Simulation summary

1. AlN (wurtzite), In content 16.7% of cation sites, (0001) film at -3% biaxial strain, one quasi-random Al40In8N48 cell: LDA (remark: the same calculation in r2SCAN+rVV10 missed its lab check) ε$_{∞}$ perpendicular to c 4.79, extraordinary component of the high-frequency dielectric tensor, E ∥ c 5.13
2. wurtzite GaN with Li on 8.33% of the cation sites and Ta on 8.33% of the cation sites, stress-free, one quasi-random Ga40Li4Ta4N48 cell: r²SCAN (remark: the same calculation in r2SCAN+rVV10 missed its lab check) ε$_{∞}$ perpendicular to c 5.73, extraordinary component of the high-frequency dielectric tensor, E ∥ c 6.04
3. wurtzite ZnO:Hf with 2.08% cation-site substitution and 2.08% of cation sites vacant for charge compensation, stress-free, one quasi-random Zn46HfO48 cell: HSE06 (remark: the same calculation in r2SCAN+rVV10 missed its lab check) ε$_{∞}$ perpendicular to c 3.69, extraordinary component of the high-frequency dielectric tensor, E ∥ c 3.75
4. Li-Ti co-doped wurtzite AlN with 8.33% Li and 16.7% Ti on the cation sites, stress-free, one quasi-random Al36Ti8Li4N48 cell: LDA (remark: the same calculation in r2SCAN+rVV10 missed its lab check) ε$_{∞}$ perpendicular to c 5.36, extraordinary component of the high-frequency dielectric tensor, E ∥ c 5.72
5. wurtzite GaN with As on 2.08% of the anion sites, stress-free, Ga48N47As cell: PBEsol (remark: the same calculation in r2SCAN+rVV10 missed its lab check) ε$_{∞}$ perpendicular to c 6.04, extraordinary component of the high-frequency dielectric tensor, E ∥ c 6.25
6. wurtzite ZnO with Be on 8.33% of the cation sites, stress-free, one quasi-random Zn44Be4O48 cell: r²SCAN (remark: the same calculation in r2SCAN+rVV10 missed its lab check) ε$_{∞}$ perpendicular to c 4.14, extraordinary component of the high-frequency dielectric tensor, E ∥ c 4.21
7. wurtzite AlN with Sc on 16.7% of the cation sites, (0001) film at -2% biaxial strain, one quasi-random Al40Sc8N48 cell: LDA (remark: the same calculation in r2SCAN+rVV10 missed its lab check) ε$_{∞}$ perpendicular to c 4.89, extraordinary component of the high-frequency dielectric tensor, E ∥ c 5.14
8. Be-Si co-doped wurtzite AlN with 12.5% Be and 12.5% Si on the cation sites, stress-free, one quasi-random Al36Be6Si6N48 cell: r²SCAN+rVV10 (remark: this method missed its lab check) ε$_{∞}$ perpendicular to c 4.27, extraordinary component of the high-frequency dielectric tensor, E ∥ c 4.48
9. GaN (wurtzite), Sc content 41.7% of cation sites, (0001) film at -2% biaxial strain, one quasi-random Ga28Sc20N48 cell: r²SCAN (remark: the same calculation in r2SCAN+rVV10 missed its lab check) ε$_{∞}$ perpendicular to c 5.75, extraordinary component of the high-frequency dielectric tensor, E ∥ c 5.94
10. AlN (wurtzite), Nd content 16.7% of cation sites, stress-free, one quasi-random Al40Nd8N48 cell: PBEsol (remark: the same calculation in r2SCAN+rVV10 missed its lab check) ε$_{∞}$ perpendicular to c 5.50, extraordinary component of the high-frequency dielectric tensor, E ∥ c 5.62
11. GaN (wurtzite), Y content 33.3% of cation sites, (0001) film at +1% biaxial strain, one quasi-random Ga32Y16N48 cell: PBEsol (remark: the same calculation in r2SCAN+rVV10 missed its lab check) ε$_{∞}$ perpendicular to c 6.62, extraordinary component of the high-frequency dielectric tensor, E ∥ c 6.68
12. Zn-Ti co-doped wurtzite GaN with 8.33% Zn and 8.33% Ti on the cation sites, (0001) film at 0% biaxial strain, one quasi-random Ga40Zn4Ti4N48 cell: r²SCAN+rVV10 (remark: this method missed its lab check) ε$_{∞}$ perpendicular to c 5.76, extraordinary component of the high-frequency dielectric tensor, E ∥ c 6.08